Calculations on TiNbO4 [I-4m2] with MS2 yield a net magnetization of 0.13 Bohr magnetons per atom.